First-principles data

| compound | space group | system | theory | result |
|---|---|---|---|---|
| Bi2Ni | C2/m | +1.6% uniaxial strain along [001] | DFT-PBEsol | lowest optical-branch frequency at the BZ center (negative for an imaginary mode) 53.97 cm-1 |
| InHCl | I4/mmm | at 2 GPa | DFT (LDA) | lowest optical-branch frequency at the BZ center (negative for an imaginary mode) 37.39 cm-1 |
| Lu6CoO12 | R-3 | - | SevenNet-l3i5 (machine-learned potential) | lowest optical-branch frequency at the BZ center (negative for an imaginary mode) -99.83 cm-1 |
| Ca4Bi6O13 | Amm2 | at 20 GPa | MACE-MPA-0+D3(BJ) (machine-learned potential) | lowest optical-branch frequency at the BZ center (negative for an imaginary mode) 63.57 cm-1 |
| AsIn4PSb2 | I-4 | - | MACE-MPA-0+D3(BJ) (machine-learned potential) | lowest optical-branch frequency at the BZ center (negative for an imaginary mode) 41.37 cm-1 |
| SrAgBi | P63mc | - | WC | lowest optical-branch frequency at the BZ center (negative for an imaginary mode) 58.50 cm-1 |
| B4P3Sb | P3m1 | -0.5% uniaxial strain along [1-100] | GFN1-xTB (tight binding) | lowest optical-branch frequency at the BZ center (negative for an imaginary mode) 88.71 cm-1 |
| half-Heusler BiNiY | F-43m | at 8 GPa | DFT-PBEsol | lowest optical-branch frequency at the BZ center (negative for an imaginary mode) 173.6 cm-1; average lattice thermal conductivity at 300 K 13.76 W/(m·K); lattice thermal conductivity (κxx + κyy + κzz)/3 at 300 K with one isotope per element 13.92 W/(m·K) |